compound; symmetry; case; method; result; lab value
rhombohedral B₂NiO₆Ti; R-3, no. 148; -; r2SCAN+U; "largest atomic moment 1.73 μB; magnetisation 0.00 T; lead of parallel spins over the best other order -2 meV per magnetic atom"; -
beta-GaNaO₂; -; -; the study of doping limits (r2SCAN, against HSE06's band edges); "p-type doping limit above the valence-band top 1.10 eV; n-type doping limit below the conduction-band bottom -0.93 eV"; -
rhombohedral CaMg₃O₄; R-3m, no. 166; -; r2SCAN; magnetic moment 0.00 μB/atom; -
orthorhombic AlLi₃Sb₂; Cmce, no. 64; -; HSE06; "calculated least direct gap 1.36 eV; calculated band gap with spin-orbit coupling 1.16 eV"; -
orthorhombic CdPRaSe₂Sm; Cmcm, no. 63; -; r2SCAN+rVV10; "density 6.62 g/cm³; energy above competing phases 11 meV/atom"; -
tetragonal AlNaTe₂; I4/mcm, no. 140; Te vacancy defect; the study of a defect in DD-RSH-CAM (with r2SCAN+rVV10's lattice and size correction); "defect's donor level by DD-RSH-CAM, below the conduction-band bottom 1.10 eV; distance of the anion vacancy's deepest level from a band edge, by DD-RSH-CAM 1.10 eV"; -
trigonal Al₂AsP; P3m1, no. 156; -; r2SCAN; volume 21.6 Å³/atom; -
rhombohedral As₂Ca₃Cd₂Se₂; R-3m, no. 166; -; r2SCAN+rVV10; volume 24.8 Å³/atom; -
triclinic Ca₃GeO₉Si₂; P-1, no. 2; -; HSE06; calculated least direct gap 6.41 eV; -
trigonal GeO₆Zr₂; P321, no. 150; -; r2SCAN; magnetic moment 0.00 μB/atom; -
hexagonal diamond Si; -; -; r2SCAN; "mean surface energy of the equilibrium shape 1.48 J/m²; share of the equilibrium shape on its main form of face 22 %; flatness of the equilibrium shape 1; elongation of the equilibrium shape 1.19; sphericity of the equilibrium shape 0.98; formation energy of a 5 nm particle 0.243 eV per atom"; Si (Fd-3m): surface energy = 1.24 J/m² (single crystal, solid-vapour)
NaZnGe; P4/nmm; (001) surface; r2SCAN; adsorption energy of whole H2O in r2SCAN -0.50 eV; -